Computed values

crystal & symmetry & system & method & remark & surface formation energy [J m⁻²] \\
\hline
tetragonal ZrTiO$_{4}$(100) & P$\bar{4}$2$_{1}$m, No. 113 & 7.1 Å slab & HSE12 & doubtful: it includes the strain energy of another functional's geometry & 1.06 \\
cubic LaScGa$_{2}$(110) & Fm$\bar{3}$m, No. 225 & 10.0 Å slab & r²SCAN & - & 0.99 \\
tetragonal NbNi(110) & P4/mmm, No. 123 & 9.6 Å slab & HSE06 & doubtful: it includes the strain energy of another functional's geometry & 2.36 \\
tetragonal LaPt$_{3}$Sb(100) & I4mm, No. 107 & 12.5 Å slab & HSE12s & doubtful: it includes the strain energy of another functional's geometry & 1.05 \\